First-principles data

When SrMgPtGe₂ (space group No. 119) is calculated with DFT-PBEsol (remark: without LO-TO splitting), the ω_max(Γ) is 287 1/cm.